Calculations on an YZn(110)/BaCu2S2(001) junction with r2SCAN+rVV10 yield a shortest nearest-neighbour distance across the interface of 2.37 angstrom and an interfacial dipole shift of -0.76 eV.